1. surface reaction SiHCl3_ads → SiHCl2_ads + Cl_ads on C54-type TiSi2(131) terminated by both Si and Ti atoms (axis convention a < b < c): RPBE//rev-vdW-DF2 activation barrier from the adsorbed reactant 0.23 eV, energy of the transition state relative to the gas-phase reactant 0.22 eV
2. O vacancy with added N near the amorphous Al2O3/amorphous InGa3Zn2O8 interface, 5.2 Å into the amorphous Al2O3 from interface 1: HISS (remark: one site in one model; a lower structure may be missing; not checked against measurements) passivation reaction energy (negative if exothermic) exchanging atoms with N2 molecules (Fermi level at mid-gap of amorphous InGa3Zn2O8) 2.19 eV, passivation reaction energy (negative if exothermic) from NH3, releasing 3/2 H2 (Fermi level at mid-gap of amorphous InGa3Zn2O8) 3.41 eV
3. OH-terminated amorphous HfO2 (6.7 OH nm⁻²), reaction butanal → C4H7O* + H* (as an enolate), 1.19 nm² cell: r2SCAN+rVV10 (remark: one patch of a glass that a learned potential made) H-O distance at the transition state (a bond that the reaction forms) 1.28 Å, O-Hf distance at the transition state (a bond that the reaction forms) 2.19 Å, C-H distance at the transition state (a bond that the reaction breaks) 1.37 Å, lower bound on the transition state's imaginary frequency 956 cm-1, zero-point correction to the transition-state energy (relative to the separated reactants) -0.07 eV
4. vitreous Al2SiO5, one H2O molecule, at one cell's bottleneck, in a ring of 4 Al, 2 Si and 6 O atoms, centred 1.54 Å from the nearest atom of the undisturbed glass, closest contact H to O 1.48 Å: PBE0-D3(BJ) on r2SCAN+rVV10 geometries (remark: not checked against measurements; a learned potential made the glass; bonds of the glass change; for the intact gas, which may also react with the glass; a lower path may be missing) barrier to permeation (highest point of the easiest path through the glass, relative to the free gas) 0.57 eV, barrier to diffusion (highest point of the easiest path through the glass, relative to the lowest site) 1.96 eV
5. OH-terminated amorphous Al2O3 (7.2 OH nm⁻²), reaction [C2H3O2]* + Mo(MeCp)(CO)2(NO) → [C2H3O2]Mo(MeCp)(CO)(NO)* + CO (Mo(MeCp)(CO)2(NO) = dicarbonyl(methylcyclopentadienyl)(nitrosyl)molybdenum) at a full inhibitor layer of acetic acid (bound by AcOH + OH* → C2H3O2* + H2O; 5.4 per nm²), less one molecule per cell,, 1.11 nm² cell: optB88-vdW//r2SCAN+rVV10 (remark: not checked against measurements; an unconfirmed saddle; one patch of a glass that a learned potential made; the reference layer relaxed to a lower form; the slab has a lower form) transition-state energy (relative to the separated reactants) 0.74 eV, activation barrier (from the adsorbed state) 1.89 eV
6. monoclinic zirconia, S substitutional on O, on the 4e site with 3 Zr + 1 O neighbours at a mean 2.21 Å: r2SCAN with HSE06 band edges zero phonon line (electron capture at charge +2) 2.76 eV, relaxation energy (electron capture at charge +2) 1.98 eV, mean phonon energy (electron capture at charge +2) 42 meV, lower bound on the Huang Rhys factor (electron capture at charge +2) 46.9, classical barrier to nonradiative capture (electron capture at charge +2) 0.08 eV
7. alpha-quartz silica, O vacancy, net spin 1 μB at charge +1 and 0 μB at charge 0, in a metastable form at charge +1: HSE (remark: one charge is never the lowest (negative U)) transition level above valence band (+1/0) 1.53 eV, transition level below conduction band (+1/0) 6.30 eV
8. Cu2O(100) with 5.6 bridging OH/nm² (model of native copper oxide), reaction OH* + BuSH → SBu* + H2O (BuSH = butanethiol), 1.43 nm² cell, gas at 10 Pa: transition-state theory on HSE06-D3(BJ)//r2SCAN+rVV10 (remark: r2SCAN+rVV10 missed its lab check on sticking probabilities) log10 of the net rate per site in s⁻¹, ignoring competing reactions (150 °C) 1.4, log10 of the net rate per site in s⁻¹, ignoring competing reactions (250 °C) 1.0, log10 of the net rate per site in s⁻¹, ignoring competing reactions (350 °C) 0.7, log10 of the net rate per site in s⁻¹, ignoring competing reactions (450 °C) 0.6
9. Si-Si cleavage reaction between F⁻(aq) and the SiH2(OH)-SiH2SiH3 cluster model of silicon, 3 further explicit waters, etchant at 1 mol/L, associative path: r2SCAN-D4/SMD//B3LYP-D4 (remark: this method missed its lab check) Gibbs energy of the product complex relative to the separated reactants (25 °C) -60.0 kJ/mol
10. abstraction ZrCl4(g) + SiH3(g) → ZrCl3(g) + SiH3Cl(g): PBE0-D3(BJ)//ωB97X-D3(BJ) (remark: the same calculation in ωB97M-V missed its lab check on activation energies; the saddle lies below the separated products) activation enthalpy at 298 K (from separated reactants, doublet path) 3.4 kJ/mol
11. single gas-phase pair of neutral H and Ar atoms, lowest electronic state found, relative to the separate atoms: scalar-relativistic PBE0 (remark: not checked against measurements) interaction energy (0.25 Å apart) 313.6 eV, interaction energy (0.3 Å apart) 224.5 eV, interaction energy (0.35 Å apart) 165.1 eV, interaction energy (0.4 Å apart) 122.9 eV, interaction energy (0.45 Å apart) 92.10 eV, interaction energy (0.5 Å apart) 69.36 eV
12. polar orthorhombic (Pca21) HfO2 with Al on 6.25% of the cation sites and Nb on 6.25% of the cation sites, stress-free, one quasi-random Hf28Al2Nb2O64 cell, uniform polarization reversal with oxygen crossing the cation planes, through Pbcm: HSE06 on r2SCAN+rVV10 geometries (remark: not checked against measurements) switching barrier 183.9 meV per formula unit
13. Lu-Ta co-doped Pbcn Hf0.5Zr0.5O2 (6.25 cat.% Lu, 6.25 cat.% Ta), stress-free, one quasi-random Hf14Zr14Lu2Ta2O64 cell: r2SCAN+rVV10 (remark: not checked against measurements) energy relative to the polar Pca21 phase 79.6 meV per formula unit
14. gas-phase reaction Si(SiMe3)(OMe)3 → Si(OMe)3 + SiMe3: a collision-limit estimate on PBE0-D3(BJ) (remark: not checked against measurements) log10 of an upper bound on the high-pressure rate constant in s⁻¹ (200 °C) -17.0, log10 of an upper bound on the high-pressure rate constant in s⁻¹ (300 °C) -10.7, log10 of an upper bound on the high-pressure rate constant in s⁻¹ (400 °C) -6.2
15. Σ5 (210)[001] STGB self-diffusion in fcc Cu: GGA-PBEsol (remark: the same calculation in r2SCAN missed its lab check) activation energy including any defect formation (along [001]) 0.75 eV, activation energy including any defect formation (along [1-20]) 0.77 eV, activation energy in the easiest direction minus the bulk's -1.32 eV
16. beta-silicon carbide, Sb substitutional on C, charge +1, no free-carrier scattering, 1e20 defects/cm³: PBEsol (partly with r2SCAN force constants) + T-matrix and Boltzmann transport (remark: the same calculation in r2SCAN missed its lab check on dopants that give free carriers; the defect's scattering is probably a little low; may not be converged in the phonon mesh) reduction of the lattice thermal conductivity at 300 K 65 %, added thermal resistivity at 300 K 3.9 m K/kW
17. formation of the Cl⁺ fragment ion from gaseous AsFCl2⁺ by neutral loss of AsFCl: ωB97M-V//ωB97X-D3(BJ) (remark: not checked against measurements) dissociation energy at 0 K 5.46 eV
18. diamond cubic silicon, Fe interstitial neighboring substitutional Al, charge 0, spin 3/2, about Cs symmetry, nucleus: Si with 4 Si at 2.32 to 2.39 Å and 1 Fe at 2.50 Å, 2.5 Å from the atom with the most spin: r2SCAN on HSE06 geometries (remark: the isotropic part lacks core polarization) isotropic ²⁹Si hyperfine coupling a 3.36 MHz, axial ²⁹Si hyperfine coupling b (A∥ = a + 2b) 1.02 MHz
19. rutile-phase TiO2 containing 1 In in place of Ti and 1 Cl in place of O per 8 formula units, lowest arrangement found, stress-free, space group Cm, the ideal rutile cell's axes a ≤ b, single domain at 0 K and fixed strain: GGA-PBEsol (remark: the same calculation in r2SCAN+rVV10 missed its lab check; the cell is polar, so this may be a frozen ferroelectric's response; undoped rutile TiO2 comes out much too soft) mean static permittivity 82.7, static permittivity along a 106, static permittivity along b 92.1, static permittivity along c 49.6
20. (110) surface of molybdenum with a 2×1 superstructure of oxygen in threefold hollows at half-monolayer coverage, surface O atom (bonded to 3 Mo, and to Al of the adsorbate; 0.2 Å above the adsorbate-free surface's top heavy atom) beside intact adsorbed AlCl3, coverage 0.89 per nm²: PBEsol ΔSCF on r2SCAN+rVV10 geometries (remark: its lab check passed, but had no case like this; at best metastable, as a reacted form is lower) core-level O 1s binding energy (from the Fermi level, calibrated to one measured line) 531.29 eV
21. layered hexagonal Al0.67Sc0.33N alloyed with Ga (8.33% of the cation sublattice), flat layers imposed, stress-free, one quasi-random Al28Sc16Ga4N48 cell: GGA-PBEsol (remark: the same calculation in HSE06 missed its lab check) calculated band gap (counting any defect levels) 1.59 eV
22. gaseous Ni(N2), name: (dinitrogen)nickel: r2SCAN-D4//ωB97X-D3(BJ) electronic energy of the triplet relative to the singlet 0.80 eV
23. wurtzite ZnO in P63mc, Li on Zn's site next to a vacancy of Zn, charge -2, spin 1/2, about C1 symmetry, nucleus: Zn with 4 O at 1.95 to 1.97 Å, 1.97 Å from the atom with the most spin: PBEsol on HSE06 geometries (remark: the isotropic part lacks core polarization) isotropic ⁶⁷Zn hyperfine coupling a -19.6 MHz, axial ⁶⁷Zn hyperfine coupling b (A∥ = a + 2b) -2.40 MHz
24. electron-impact dissociative attachment of CH2BrI gas forming CH2Br and I⁻: ωB97M-V//ωB97X-D3(BJ) (remark: not checked against measurements) thermochemical threshold energy at 0 K -0.85 eV
25. one Sn atom on free-standing monolayer 1H-WSe2 with one Se vacancy in the upper face, where it lands from above: r2SCAN+rVV10 Bader charge of Sn 0.36 e, Hirshfeld moment of Sn 0.32 μB, net spin moment 2 μB, shortest Sn-W distance 2.96 Å
26. single gas-phase pair of neutral Sc and Pb atoms, lowest electronic state found, head-on collision, by centre-of-mass energy: scalar-relativistic r2SCAN (remark: not checked against measurements) distance of closest approach (at 300 eV) 0.894 Å, distance of closest approach (at 1000 eV) 0.649 Å, distance of closest approach (at 3000 eV) 0.459 Å
27. Al3Ta (tantalum trialuminide) in I4/mmm, (213) slab, outer planes as cut: Al/Ta/Al/Al at depths of 0.0/0.4/0.7/1.1 Å, axes: 3.8 × 3.8 × 8.6 Å: RPBE//rev-vdW-DF2 (remark: not checked against measurements) surface energy (at mid-range chemical potentials) 1.86 J/m²
28. wurtzite gallium nitride, W interstitial, net spin 2 μB at charge +2 and 1 μB at charge +1, in a metastable form at charge +1: DD-r2SCAN mass-weighted displacement ΔQ between the charge states (+2/+1) 2.26 amu^½ Å, largest displacement of an atom between the charge states (+2/+1) 0.17 Å
29. gas-phase reaction Ca(OH)2 → Ca(OH) + OH: PBE0-D3(BJ) (remark: not checked against measurements) bond dissociation enthalpy at 298 K 435.3 kJ/mol, reaction entropy at 298 K and 1 bar 138 J/(mol K)
30. interstitial fluorine in amorphous indium gallium zinc oxide (In:Ga:Zn = 2:1:1), charge -1, as a fluoride ion, with F bonded to In at 2.14 Å, In at 2.19 Å: r²SCAN (remark: a learned potential made the glass) highest harmonic wavenumber of the defect's atoms, with the host held 414 cm-1, Bader charge of that F -0.80 e
31. the gas-phase oxidative addition IrCl3 + NH3 → IrH(NH2)Cl3: PBE0-D3(BJ)//ωB97X-D3(BJ) (remark: the same calculation in ωB97M-V missed its lab check on activation energies; strong spin-orbit coupling is left out) activation enthalpy at 298 K (from separated reactants, triplet path) -21.5 kJ/mol
32. bare monoclinic HfO2(-111), reaction Hf* + 4 Htfac(g) → Hf vacancy holding 4 H + Hf(tfac)4(g) (tfac = trifluoroacetylacetonate) at a top Hf atom (originally bonded to 6 O), 1.31 nm² cell: r2SCAN+rVV10 (remark: this method missed its lab check on which materials etch) overall reaction energy per atom removed -2.84 eV